Simulation summary

silver platinum oxide (AgPt₂O₂) (Imma, orthorhombic)
functional: r2SCAN
formation energy from the elements: -0.4 eV per atom

Nb3Ge5 (Immm)
functional: r2SCAN
formation energy from the elements: -0.3 eV per atom

CuAt (F4̄3m, cubic)
functional: r2SCAN
formation energy from the elements: 0.0 eV per atom

yttrium indium hafnium telluride (YInHfTe₅) (Pm, monoclinic)
functional: r²SCAN+rVV10
formation energy from the elements: -1.0 eV per atom

tungsten rhenium carbide (W₂Re₁₀C₇) (P6₃/mmc, hexagonal)
functional: r2SCAN
formation energy from the elements: -0.1 eV per atom

FeGa2N3 (Cmc21)
functional: r2SCAN
formation energy from the elements: -0.4 eV per atom

cobalt titanium tungsten nitride (CoTi₂WN₅) (Cm, monoclinic)
functional: HSE06
formation energy from the elements: -0.9 eV per atom

Sr2Y2CP2 (P4mm)
functional: r2SCAN
formation energy from the elements: -1.1 eV per atom

Mn2GeC (P63/mmc)
functional: r2SCAN
formation energy from the elements: -0.1 eV per atom

NaMoRe2O6 (P-1)
functional: r2SCAN
formation energy from the elements: -1.8 eV per atom

InWN3 (P1)
functional: r2SCAN
formation energy from the elements: -0.2 eV per atom

TiGaSn (P4/mmm)
functional: r2SCAN
formation energy from the elements: -0.3 eV per atom

Mo3O5 (P-1)
functional: HSE06
formation energy from the elements: -1.7 eV per atom

barium titanium palladium arsenide (BaTi₂PdAs₄) (P1̄, triclinic)
functional: r2SCAN
formation energy from the elements: -0.9 eV per atom

half-Heusler MgCuSb
functional: r2SCAN
formation energy from the elements: -0.3 eV per atom

GeAs₂S₅ (P2/c, monoclinic)
functional: r²SCAN+rVV10
formation energy from the elements: -0.2 eV per atom

hafnium nickel nitride (HfNi₂N) (P2/c, monoclinic)
functional: r2SCAN
formation energy from the elements: -0.9 eV per atom

La3BiS3 (R3c)
functional: r²SCAN+rVV10
formation energy from the elements: -2.1 eV per atom

niobium oxide (Nb₂O₃) (C2/c, monoclinic)
functional: r2SCAN
formation energy from the elements: -2.5 eV per atom

PtGeO₃ (Pnma, orthorhombic)
functional: r2SCAN
formation energy from the elements: -1.0 eV per atom

lithium yttrium manganese oxide (LiYMn₃O₈) (Cm, monoclinic)
functional: r²SCAN+U
formation energy from the elements: -2.4 eV per atom

IrSiO₄ (P2₁, monoclinic)
functional: r2SCAN
formation energy from the elements: -1.9 eV per atom

zirconium titanium nitride (Zr₃TiN₅) (Cmc2₁, orthorhombic)
functional: r2SCAN
formation energy from the elements: -1.8 eV per atom

Si₃BP₅ (C222, orthorhombic)
functional: r²SCAN+rVV10
formation energy from the elements: -0.1 eV per atom

strontium lanthanum tungsten nitride (Sr₃LaWN₅) (P2₁, monoclinic)
functional: r2SCAN
formation energy from the elements: -1.0 eV per atom

gadolinium tin oxide (Gd₂SnO₅) (Pnma, orthorhombic)
functional: r²SCAN+rVV10
formation energy from the elements: -3.1 eV per atom

Li₅Ni₂Sc₂RuO₁₀ (C2, monoclinic)
functional: r²SCAN+U
formation energy from the elements: -2.3 eV per atom

WCu (Fd-3m)
functional: r2SCAN
formation energy from the elements: 0.6 eV per atom

W2NiC2 (Pmm2)
functional: r2SCAN
formation energy from the elements: -0.1 eV per atom

Ta-Os-Au compound Ta₂₄Os₅Au₃ (P4/mmm, tetragonal)
functional: r2SCAN
formation energy from the elements: -0.1 eV per atom

bismuth manganese indium telluride (BiMnInTe₄) (P3m1, trigonal)
functional: r²SCAN+rVV10
formation energy from the elements: -0.4 eV per atom

BaCu₃SbO₅ (P4/nmm, tetragonal)
functional: r2SCAN
formation energy from the elements: -1.2 eV per atom